| Formula | Space group | Case | Functional | Valence band maximum below the vacuum level [eV] |
|---|---|---|---|---|
| LaAl₃O₆(001) slab | C2/c | 8.2-Å-thick slab | HISS | 7.56 |
| LaRhAsF(101) slab | P4/nmm | 3.6-Å-thick slab | r²SCAN | 3.71 |